compound & case & functional & r(Si–N_leaving) [Å] & modulus of the imaginary frequency ωi [1/cm] \\
\hline
fourth transition state in the aqueous cleavage of the Si-N bond of Si(NHSiH3)(NH2)2-NHSiH3 (a cluster model of silicon nitride) by two HF & 3 further explicit waters, etchant at 1 mol/L, its parts already together, associative path; at this point: H transfer & B3LYP-D4/C-PCM & 1.908 & 757 \\